Cr6Pt (P4/mmm)
functional: r2SCAN
heat of formation: -0.09 eV atom⁻¹

Mo3GaO6 (No. 12)
functional: r2SCAN
remark: the magnetic order is undecided
maximum local magnetic moment: 0.07 μ_B
magnetisation μ0M: 0.02 T
Fermi-level spin polarization magnitude: 7 %
magnetic energy difference ΔE = E_other − EFM (lowest-energy other order): 2 meV per magnetic atom

Hf3YN3 (No. 166)
functional: r2SCAN
density: 11.29 g/cm³
energy relative to the most stable decomposition products: 13 meV/atom
cohesive energy: 7.07 eV atom⁻¹
Fermi-level density of states: 0.28 per eV per atom

VNb3Sc2N6 (No. 193)
functional: PBEsol
cell volume per atom: 10.3 Å³/atom